We ran DFT (r2SCAN) on Sc4InS2 in Cmcm (remark: metallic, and in good metals electrons carry most of the heat) and found that its electronic part of the thermal conductivity at room temperature derived from the electrical resistivity via the W–F law is 12 W/m-K, its Pugh's ductility index (B/G) is 1.82, its v_l is 6.01 km/s, its shear-wave speed c_s is 3.38 km/s, its average sound speed v_avg is 3.77 km/s, its Θ_D is 409 K and its amorphous limit of the lattice thermal conductivity is 0.95 W/m-K.